MgCr2V2Se8 [Imm2, no. 44]; HSE06; calculated band gap 0.29 eV
Mn2SnS4 [Pnma, no. 62]; r²SCAN; calculated band gap 1.05 eV
ZrMoO5 [Pnma, no. 62]; r2SCANh; calculated band gap 3.65 eV
Mg5VO6 [C2/m]; HSE06; calculated band gap 3.31 eV
Tb2Co2Tl [Cmmm, no. 65]; r²SCAN (remark: 4f levels left out); calculated band gap 0.00 eV
La2Pd2O7 [Fd-3m, no. 227]; HSE06; calculated band gap 2.06 eV
monoclinic FePO4 [P21/c]; r2SCAN+U; calculated band gap 3.02 eV
Rb3ThF7 [Cm, no. 8]; HSE06; calculated band gap 8.02 eV